{"formula": "Ca4P2S", "sg": "Cmmm", "case": "(201) surface", "xc": "RPBE", "RPBE adsorption energy of N [eV]": 0.74}
{"formula": "AlZnNbGe", "sg": "I-4m2", "xc": "DFT-PBEsol", "net spin moment [μB per atom]": 0.0}
{"formula": "Be2MgSe3", "sg": "Imm2", "xc": "derived from a search for surface states (r²SCAN+rVV10)", "remark": "may differ on a face or cut of like energy", "semi-local surface gap normalised to the bulk value, E_g,surf/E_g,bulk [%]": 96}
{"formula": "Sr4Ba2C9", "sg": "C2/m", "xc": "DFT-r2SCAN", "formation energy per atom [eV per atom]": -0.1}
{"formula": "TaNb2AuC2S", "sg": "R3m", "xc": "DFT-PBEsol", "formation energy per atom [eV per atom]": -0.7}
{"formula": "VGaI2Br", "sg": "Cmcm", "xc": "DFT-HSE06", "theoretical min. direct gap [eV]": 2.47}
{"formula": "Bi2TeF4", "sg": "Cm", "xc": "r²SCAN+D4", "net spin moment [μB per atom]": 0.0}
{"formula": "Nb12HfSe25", "sg": "Pm", "xc": "r²SCAN+rVV10", "V/N [Å3/atom]": 26}